Calculated properties

1. SiH2Cl adsorbed on Si-terminated TiSi(210) (axes b < c < a): rev-vdW-DF2 shortest Si-Ti distance (adsorbate Si, surface Ti) 2.49 angstrom, shortest Si(adsorbate)–Si(surface) bond length 2.88 angstrom, shortest H-Ti distance (adsorbate H, surface Ti) 2.01 angstrom, shortest Cl-Ti distance (adsorbate Cl, surface Ti) 2.56 angstrom, longest Si–H bond in the adsorbed species 1.60 angstrom, r(Si–Cl) within the adsorbate 2.30 angstrom
2. the reaction Al(CH3)* → Al* + CH3* on Ru(0001): optB88-vdW//rev-vdW-DF2 (remark: this method puts whole depositions too far uphill) ΔE_rxn (species adsorbed separately) 0.33 eV
3. single Co atom adsorbed on monolayer WS2: rev-vdW-DF2 (remark: the same calculation in r2SCAN+rVV10 missed its lab check on metal adatoms) Ead, free-atom reference (negative for exothermic adsorption) -2.505 eV
4. the aqueous cleavage of the Si-O bond of SiF3-OGe(OH)3 (a cluster model of SiGe's oxide) by H3PO4, 3 further explicit waters, etchant at 1 mol/L, associative path: r²SCAN-D4/SMD//B3LYP-D4 (remark: this method missed its lab check; in ωB97M-V/SMD it lies below a neighboring minimum, so is no barrier from that side) first transition-state free energy referenced to the reactants at infinite separation (silicon–oxygen bond formation, 25 °C) 8.0 kJ mol⁻¹, G(TS4) − G(separated reactants) for H transfer at 25 °C 17.8 kJ mol⁻¹
5. a single Co adatom on Ta(110) with In in a quarter of its top layer: transition-state theory on PBEsol with r²SCAN+rVV10's prefactor (remark: not checked against measurements; functionals disagree on its spin; the added element's arrangement is assumed) per-path rate constant for hopping in the lowest-barrier direction at 25 °C 1.4e-12 s⁻¹, per-path rate constant for hopping in the lowest-barrier direction at 100 °C 1.1e-07 s⁻¹, per-path rate constant for hopping in the lowest-barrier direction at 250 °C 0.044 s⁻¹, per-path rate constant for hopping in the lowest-barrier direction at 400 °C 56 s⁻¹
6. Al (aluminum) in Fm-3m, #225, Fe_Al at the unstable stacking fault along the 1/6[11-2] slip path on (111): r2SCAN meta-GGA shortest interatomic distance from Fe at the site adjacent to the fault plane (closest site) 2.69 angstrom, Fe nearest-neighbour distance far from the fault plane 2.742 angstrom, V_rel (far from the fault) -7.3 Å3
7. one Mn atom on free-standing graphene with a six-atom hole (one ring) whose 6 rim atoms are replaced by O, at the transition state for passing through: r²SCAN+rVV10 sheet deformation energy 1.32 eV
8. the gas-phase reaction Mg(OEt)2 → MgH(OEt) + MeCHO: transition-state theory on PBE0-D3(BJ) (remark: not checked against measurements; the saddle lies below the separated products) lg(k∞/s⁻¹) at T = 200 °C -1.2, lg(k∞/s⁻¹) at T = 300 °C 1.4, lg(k∞/s⁻¹) at T = 400 °C 3.3
9. RuCl adsorbed on Al-terminated RuAl(100) precovered with 5.6 C per nm², surface cell area 1.07 nm²: rev-vdW-DF2 (remark: the surface itself rearranges; the layer rearranges into a higher form than its reference, and a lower one may exist) net adsorbate charge (Bader partitioning of the electron density) -1.40 e, adsorption-induced work function shift Δφ 0.18 eV, ω_max of the adsorbate (harmonic) 290 cm^-1
10. La,Y-codoped polar orthorhombic (Pca2_1) ZrO2 with La on 3.12% and Y on 3.12% of the cation sites and compensating vacancies on 1.56% of the O sites, no applied stress, one SQS realization with cell contents Zr30LaYO63: r²SCAN+rVV10 ECN of La 6.4, average bond length lav of La 2.401 angstrom, ECN of Zr 6.6, average bond length lav of Zr 2.144 angstrom, ECN of Y 6.8, average bond length lav of Y 2.270 angstrom
11. Hf3Cu4Si2 in P-62m, r2SCAN structure: HSE06 hybrid DFT ⟨vF⟩ 4.00 ×10⁵ m/s
12. O vacancy near the amorphous SiO2/amorphous InGaZnO4 interface, distance to interface 2 = 0.7 Å, in a-InGaZnO4, nearest neighbors 1 × In, 1 × Si, 1 × Zn: HSE06 hybrid DFT (remark: one site in one model; shallow levels aren't counted; a lower structure may be missing) charge state stable throughout the band gap of amorphous InGaZnO4 2 e
13. H_i near the a-HfO2/a-In2O3 interface, z = 0.9 Å into a-HfO2 (z = 0 at interface 2), nearest bonded atoms 1 O at q = +1 and 2 In at q = -1, εF = ε_VBM of a-In2O3, μ set by molecular H2: r2SCAN meta-GGA (remark: one site in one model; not converged with the cell's size; not checked against measurements) formation energy of the +1 charge state -2.71 eV
14. gas-phase dissociative ionization e⁻ + AuMe(PMe3) → Au(PMe3)⁺ + CH3 + 2 e⁻: PBE0-D3(BJ)//ωB97X-D3(BJ) (remark: not checked against measurements) thermodynamic energy threshold E_thr at 0 K 8.76 eV
15. amorphous InGaZnO4, O atom (bonded to 2 Ga and 1 Zn; to 2 Ga and 2 Zn without the defect; 3.70 Å from the defect) at an O vacancy (charge 0; the missing O was bonded to 1 In, 1 Ga and 2 Zn; nearest metals Zn at 1.5 Å, Ga at 2.0 Å, Zn at 2.3 Å, In at 2.9 Å and Ga at 3.3 Å): HSE06 on r²SCAN geometries (remark: such values missed their lab check; a learned potential made the glass) ¹⁷O C_Q 2.54 MHz
16. water-induced Ge–Si bond scission in aqueous Ge(SiH3)2(OH)-SiH3 (a molecular model of SiGe), extra explicit H2O: 3, medium: pure water, mechanism: direct with no adduct: ωB97M-V/SMD//B3LYP-D4 (remark: this method missed its lab check; the change with temperature is unreliable; ωB97M-V's barriers for Ge and SiGe are far above those from measured etch rates) free energy of activation ΔG_act (80 °C, max. rise from reactants or any prior minimum) 173.0 kJ mol⁻¹, lg(k/s⁻¹) per bond from Eyring theory in pure H2O at 80 °C -12.7, free energy of activation ΔG_act (160 °C, max. rise from reactants or any prior minimum) 185.9 kJ mol⁻¹, lg(k/s⁻¹) per bond from Eyring theory in pure H2O at 160 °C -9.5
17. Hf(NEtMe)4 adsorbed on bare InP(110), molecularly adsorbed at 0.68 per nm²: r²SCAN+rVV10 (remark: this method missed its lab check) E_slab+ads − E_slab − E_ads,free -2.15 eV
18. cyclo[CH(SiCl3)CHCHCHCH]* → C5H5* + SiCl3* on the Si-terminated (011) surface of MnP-type RhSi (b < a < c): harmonic transition-state theory on RPBE//rev-vdW-DF2 log10 of the forward rate constant in s⁻¹ at 200 °C -3.5, log10 of the forward rate constant in s⁻¹ at 300 °C -0.3, log10 of the forward rate constant in s⁻¹ at 400 °C 2.0, log10 of the backward rate constant in site⁻¹ s⁻¹ at 300 °C and unit coverages -1.0, log10 γ at 300 °C, γ = reaction probability per gas-surface collision -16.0
19. beta-silicon nitride, antimony atom occupying a nitrogen lattice site, -1 charge state, spin-1/2, at the N site with 3 Si neighbors at an average distance of 1.74 Å, near-Cs symmetry: r²SCAN on HSE06 geometries (remark: this charge is never the stable one) total spin-up minus spin-down population of the N atoms 0.38 electrons, total spin-up minus spin-down population of the Sb atoms 0.00 electrons, total spin-up minus spin-down population of the Si atoms 0.62 electrons
20. PtY2 in Pnma, #62, crystal structure from r2SCAN, cell edges b, a, c in order of increasing length: LAK Sharvin conductance per unit area through the (001) plane 0.330 ×10¹⁵ S/m², Sharvin conductance per unit area through the (100) plane 0.242 ×10¹⁵ S/m², Sharvin conductance per unit area through the (010) plane 0.431 ×10¹⁵ S/m², Sharvin conductance per unit area through the (110) plane 0.384 ×10¹⁵ S/m², Sharvin conductance per unit area through the (101) plane 0.279 ×10¹⁵ S/m², Sharvin conductance per unit area through the (011) plane 0.409 ×10¹⁵ S/m²
21. freestanding Hf0.5Zr0.5O2 membrane with (101) faces and 8 cation layers, derived from the centrosymmetric Pbcn polymorph, 4.9 x 5.7 x 5.2 Å reference cell for hkl, interleaved Hf and Zr planes, uncovered surfaces: r²SCAN+rVV10 (remark: this method missed its lab check; it may have no barrier to the lower form; only metastable) Δd_7,8/d_bulk (cation layers counted from the higher-vacuum-level face) -33.3 %
22. 4H-silicon carbide, vacancy–vacancy defect pair (V_{C}–V_{C}), 4H polytype, charge +2, on the C site with 4 Si at 1.89 Å and the C site with 4 Si at 1.88 to 1.90 Å, atom: C with 4 Si at 1.84 to 1.91 Å, 3.1 Å from the defect: PBEsol ΔSCF on r²SCAN geometries (remark: such values missed their lab check) C 1s core-level shift relative to the same site in the perfect crystal 0.98 eV, C 1s core-level binding energy shift relative to the average over C sites in the perfect crystal 0.95 eV
23. a regular Zn-O bond near the interface of amorphous HfO2 on amorphous InGaZn4O7, 0.2 Å into the amorphous HfO2 from interface 1, total charge 0, reaction: among the atoms of Zn-O + H2O, a step that breaks O-Hf and O-H and forms Ga-O, Zn-O, Zn-O, O-Hf and O-H: HSE06 + transition-state theory with a kT/h prefactor (remark: one path at one site in one model; a more direct path may be much lower; an end point may not be fully relaxed; not checked against measurements) log10 of the forward rate constant (s⁻¹) from the ZPE-corrected barrier at 125 °C 4.4, log10 of the forward rate constant (s⁻¹) from the ZPE-corrected barrier at 400 °C 8.1
24. amorphous In2O3 (a-In2O3), In atom (bonded to 5 O; 3.83 Å from the defect) at an O vacancy (charge 0; the missing O was bonded to 3 In; nearest metals In at 1.7 Å, In at 2.0 Å, In at 2.6 Å, In at 3.8 Å and In at 3.8 Å): HSE06 on r²SCAN geometries (remark: such values missed their lab check, which had only other elements; a learned potential made the glass; it may ionize in a larger cell) ¹¹⁵In NQCC (C_Q) 223 MHz